Crystal  Space group  expt.  Method  Remark  Formation energy per atom [eV atom⁻¹]
PdMoTiHf  F-43m, No. 216  -  r²SCAN+rVV10  -  -0.39
AlCu  I41/amd  AlCu (C2/m): formation enthalpy -9.5 kcal/mol (298 K)  DFT-HSE06  doubtful: it includes the strain energy of another functional's geometry  -0.12
Y4Ti4Ga3Ge  I4mm  -  DFT-r2SCAN  doubtful  -0.60
Pd5V  Cmmm, No. 65  -  LAK  doubtful: it includes the strain energy of another functional's geometry  -0.13